* B19 IrW, shear strain of +3.38% between the [001] and [100] directions: r²SCAN average distance from each atom to its closest neighbor 2.708 Å, minimum first-shell distance around W 2.708 Å, first-shell W bond distance (max.) 2.853 Å
* monoclinic Y<sub>5</sub>O<sub>7</sub> (C2/m): MS-PBEl calculated electronic band gap 0.0 eV
* rhombohedral Pb<sub>4</sub>Fe<sub>3</sub>Mn (R3): PET-OMat-S (machine-learned potential) elastic stiffness coefficient c<sub>11</sub> 26.25 GPa, elastic stiffness coefficient c<sub>12</sub> 89.21 GPa, elastic stiffness coefficient c<sub>13</sub> 45.08 GPa, elastic stiffness coefficient c<sub>33</sub> 109.7 GPa, elastic stiffness coefficient c<sub>44</sub> -13.38 GPa
* SnGeSSe3 (P21/m): MACE-MPA-0+D3(BJ) (machine-learned potential) Hill-averaged shear modulus G<sub>H</sub> 18.37 GPa, aggregate Young's modulus Y (VRH) 46.31 GPa, Poisson's ratio (Hill) 0.261
* orthorhombic GaPd<sub>2</sub>Mg<sub>2</sub> (Immm): PBEsol density of electronic states g(E) within roughly 0.2 eV on either side of the Fermi level 0.362 states/eV per atom
* Hg3BeS2Se2 (Cmm2): r²SCAN directionally averaged hole effective mass (harmonic mean) 0.799 m_0, median optical excitation energy 3.967 eV
* tetragonal Au<sub>2</sub>MgSiSe<sub>4</sub> (I-42m): PET-OMAD-S (machine-learned potential) (remark: without LO-TO splitting) highest optical phonon frequency at Γ 381 cm⁻¹
* rhombohedral Co<sub>3</sub>Ge<sub>2</sub>S<sub>2</sub> (R-3m): PBEsol density of electronic states g(E) within roughly 0.2 eV on either side of the Fermi level 0.631 states/eV per atom, DOS spin polarization near E<sub>F</sub> 13.60 %, maximum spin magnetic moment on a single atom 0.150 μB
* Sr2CaTl2As4 (C2/m): r²SCAN mean Tl-site bond distance (CN = 4) 2.815 Å
* orthorhombic Ni<sub>6</sub>CoFe (Cmcm), +0.5% (010) biaxial strain: PBEsol density of electronic states g(E) within roughly 0.4 eV on either side of the Fermi level 1.102 states/eV per atom, DOS spin polarization near E<sub>F</sub> -65.45 %, maximum spin magnetic moment on a single atom 2.826 μB, strain-induced change in total energy 0.404 meV/atom, average in-plane stress (tensile positive) 1.295 GPa
* trigonal Sn<sub>7</sub>In<sub>2</sub> (P-31m), +1% biaxial (0001) strain at constant perpendicular cell length: PET-OMAD-S (machine-learned potential) strain-induced change in total energy 1.778 meV/atom, average in-plane stress (tensile positive) 1.061 GPa
* CsHI2 (I4/mcm), -0.5% uniaxial strain along [100]: PBEsol volume per atom 41 A^3/atom